Al5N2P3 (R3m) by PET-MAD-S 1.6 (machine-learned potential) => atomic volume 16.1 Å³ per atom
tetragonal Co2HfB2 (No. 139) by PBEsol => calculated band gap Eg 0.00 eV
triclinic SnIn2S5 (No. 1) by PBEsol => calculated band gap Eg 1.33 eV
AlIn3Se8 (Cm) by r2SCAN+D3(BJ) => E_f -0.56 eV/atom
rhombohedral YCsTeSe (No. 160) by r2SCAN => E_f -1.84 eV/atom
AlBPSb (P3m1), +1% biaxial strain in the (0001) plane by r2SCAN => lattice parameter along the a axis 3.805 angstrom, cell parameter along the c axis 6.339 angstrom, density ρ 3.981 g/cm3, average nearest-neighbor distance ⟨dNN⟩ 2.173 angstrom, shortest B nearest-neighbour distance 2.000 angstrom, distance from boron to the furthest atom in its first coordination sphere 2.000 angstrom
rhombohedral AuPtLaAl (No. 160) by PET-MAD-S 1.6 (machine-learned potential) => bulk modulus B 93 GPa
tetragonal ordered Mg0.6Zn0.4Se (No. 119) by HSE06 => calculated band gap Eg 3.03 eV